Calculated properties

Crystal & Space group & System & Functional & Remark & Result \\
\hline
LiTaO2 & P63/mmc & - & SevenNet-0+D3(BJ) (machine-learned potential) & without LO-TO splitting & top zone-centre optical mode 784 1/cm \\
ordered Ir2Te1.25S1.75 & #1 & -1.2% biaxial strain in the (001) plane & PBE0-1/3 & - & lowest photon energy hν with α ≥ 10 μm⁻¹ 2.324 eV; optical reflectivity at a wavelength of 589 nm 40.79 %; refractive index at 589 nm 4.529; extinction coefficient at 589 nm 0.159; refractive index at 193 nm 2.186; extinction coefficient at 193 nm 2.469 \\
NbWMoTe6 & Cm & - & optPBE-vdW & doubtful: it includes the strain energy of another functional's geometry & formation enthalpy -0.22 eV/atom \\
VCo5Ga6 & #71 & - & PBEsol & - & cell parameter a 4.034 Å; b-axis length 5.850 Å; cell length c 12.11 Å; density 8.879 g/cc; mean distance to the closest neighbouring atom 2.460 Å; minimum first-shell distance around V 2.544 Å \\
FeIr3 & #221 & - & PBEsol+SOC & - & magnetization M 0.00 Bohr magnetons per atom \\
S & #154 & +3% biaxial strain in the (11-20) plane & rev-vdW-DF2 & doubtful: it relaxed to a cell whose proportions differ from the given one's by over 8% & reciprocal of the direction-averaged inverse hole effective mass 1.388 mₑ; total energy per atom referenced to zero strain 9.334 meV per atom; average in-plane stress (tensile positive) 2.033 GPa \\
Na2AlH5 & #123 & +2.4% biaxial strain in the (110) plane & r2SCAN & - & reciprocal of the direction-averaged inverse hole effective mass 0.946 mₑ; optical transition energy (median) 7.538 eV; total energy per atom referenced to zero strain 2.173 meV per atom; average in-plane stress (tensile positive) 1.222 GPa \\
YMn3Ni2 & #191 & - & PBEsol & not the ground state & formation enthalpy -0.04 eV/atom \\